DFT results

Task: estimate the strained cells' stresses (r²SCAN+rVV10) result for InTe (space group P63/mmc).
Answer: longitudinal modulus, as AMSET was given it 40 GPa

Q: What does strained cells' stresses (r²SCAN+rVV10) give for MgSb4Te7 (space group P-3m1)?
A: The longitudinal modulus, as AMSET was given it is 59 GPa.

Q: What does strained cells' stresses (r²SCAN+rVV10) give for Li2SiSe3 (space group Cc)?
A: The longitudinal modulus, as AMSET was given it is 52 GPa.

Task: estimate the strained cells' stresses (r²SCAN+rVV10) result for Ga4Se3S (space group P63mc).
Answer: longitudinal modulus, as AMSET was given it 60 GPa